With DFT-r2SCAN, we obtain for a SnPtTh(110) slab (space group F-43m, No. 216) (top layer SnPtTh, then SnPtTh) a mean tensile surface stress (τ_11 + τ_22)/2 of 1.7 N/m.
With DFT-r2SCAN, we obtain for a Hg2Rb(011) slab (space group Imma, No. 74) (top layer Rb, then Hg) a mean tensile surface stress (τ_11 + τ_22)/2 of 0.2 N/m.